{"compound": "Cs2HgS2", "space_group": "I4/mmm, tetragonal", "method": "HSE06 hybrid DFT", "calculated Eg^dir [eV]": 3.11}